Simulation summary

formula; space group; case; theory; remark; conduction-band effective mass [mₑ]; expt.
diamond (C); -; biaxially strained by +1.6% in the (001) plane; DFT (PBE); -; 0.40; unstrained C (diamond, Fd-3m): electron mass = 0.386 m_e (single crystal, conductivity, time-resolved cyclotron resonance)
cubic NaI; Fm-3m, cubic; 2 GPa; DFT (PBE); -; 0.26; -
trigonal BeZnS2; P3m1, trigonal; under uniaxial strain of +3% in the [0001] direction; DFT (PBEsol); doubtful; 0.49; -
tetragonal ordered AlAs0.5P0.5; P-4m2, tetragonal; -; DFT (PBEsol); -; 0.29; -
B3 BeTe; -; under uniaxial strain of -2% in the [111] direction; PW91; -; 0.37; -
tetragonal LiBGeSe4; I-4, tetragonal; -; WC; -; 0.65; -
O3-NaRhO2; R-3m, rhombohedral; biaxially strained by -4.5% in the (0001) plane; WC; -; 0.73; -
Hf4Ni4SnGe3; P-43m; -; DFT (PBEsol); -; 0.57; -
rhombohedral AgBiS2; R-3m, rhombohedral; -; GLLB-SC; -; 0.30; -
antifluorite Li2Se; -; 8 GPa; r2SCAN+SOC; -; 0.35; -
rock-salt BaS; Fm-3m, cubic; biaxially strained by -0.75% in the (111) plane; revPBE; -; 0.45; -
orthorhombic ordered Si0.5Ge0.5; Pmma, orthorhombic; -; DFT (PBEsol); doubtful: the gap is so narrow that the bands may be inverted; 0.30; -
cubic ordered Ba0.75Sr0.25Cl2; Pm-3m, cubic; -; DFT (PBEsol); -; 0.61; -
rhombohedral AgRhO2; R-3m, rhombohedral; at the lattice parameters of NaRhO2; mBJ; -; 0.70; -
cubic BN; F-43m, cubic; +3% (110) biaxial strain, out-of-plane dimension fixed; PBE+D3; -; 0.39; -
rhombohedral NaInO2; R-3m, rhombohedral; -; PBE+D3(BJ); -; 0.28; -
hexagonal Na3Sb; P63/mmc; +2% biaxial strain in the (0001) plane; DFT (PBEsol); -; 0.06; -
antifluorite Li2S; Fm-3m; -; DFT (PBEsol); -; 0.39; -
hexagonal KAs4O6Br; P6/mmm, hexagonal; -; MS2; -; 0.38; -
antifluorite Rb2Se; Fm-3m, cubic; biaxially strained by +2.4% in the (001) plane; DFT (PBEsol); -; 0.31; -
B2NP; P-4m2; -1.5% biaxial strain in the (001) plane; MS2; -; 0.46; -
zinc-blende InP; -; 6 GPa; PBEsol+D3(BJ); -; 0.08; InP (F-43m) at ambient pressure: electron mass = 0.077 m_e (at Γ)
trigonal ordered Sc0.5In0.5N; P3m1, trigonal; -; DFT (PBEsol); -; 0.20; -
rhombohedral ordered Cd0.5Mg0.5S0.5Se0.5; R3m, rhombohedral; -; DFT (PBEsol); -; 0.15; -
cubic BAs; F-43m; +2.4% biaxial strain in the (001) plane; DFT (PBEsol); -; 0.30; -
rutile SnO2; -; 3 GPa; DFT (PBE); -; 0.19; SnO2 (P42/mnm) at ambient pressure: electron mass = 0.3 m_e (density-of-states)
trigonal YGaN2; P3m1, trigonal; -; DFT (PBEsol); -; 0.14; -
tetragonal Na2HgI4; P-42m, tetragonal; -; PBEsol+D3(BJ); -; 0.43; -
trigonal HfSiC2; P3m1, trigonal; biaxially strained by -1.6% in the (0001) plane; TASK; -; 0.36; -
rock-salt MgO; -; -; r2SCAN meta-GGA; -; 0.35; -
InAlSb2; P3m1; -; PW91; -; 0.04; -
3C-SiC; F-43m, cubic; under uniaxial strain of -1% in the [001] direction; mBJ; -; 0.33; unstrained SiC (zincblende, F-43m): electron mass = 0.31 m_e